| Crystal | Symmetry | Method | Mean La-site bond distance (CN = 16) [angstrom] |
|---|---|---|---|
| Ga₈LaSr | C2/m | DFT (PBEsol) | 3.376 |